With hybrid DFT (HSE06), we obtain for GaAlCu2Te4 [Pc] (superlattice period 2 + 2) a directionally averaged hole effective mass (harmonic mean) of 0.262 m0. With hybrid DFT (HSE06), we obtain for Ni4MoV [Pmmm] (superlattice period 1 + 1) a bulk modulus K of 247 GPa. Calculations on Ir2Ru3Cu3 [P-3m1] (superlattice period 2 + 2) with PET-OMAD-S (machine-learned potential) yield an atomic volume of 13 Å³ per atom. With DFT (PBEsol), we obtain for NiCo2Fe2Ir [P2_1] (superlattice period 2 + 2) (remark: doubtful) a net magnetic moment μ of 1.3 μB/atom.